DFT results

Formula & System & Functional & Tensile surface stress averaged over directions [N/m] \\
\hline
gamma-iron(110) slab & outermost layer Fe, subsurface Fe & DFT-r2SCAN & 2.3 \\